compound, symmetry, case, theory, result
Al₇CoCu₄, Cmm2, at 4 GPa, r²SCAN, length of lattice vector a 4.604 angstrom; length of lattice vector b 8.270 angstrom; unit cell dimension c 8.414 angstrom; ρ 5.204 g cm⁻³; mean nearest-neighbor separation 2.384 angstrom; shortest Cu nearest-neighbour distance 2.302 angstrom
MnNi₅, C2/m, -, MACE-MPA-0 (machine-learned potential), enthalpy of formation -0.04 eV atom⁻¹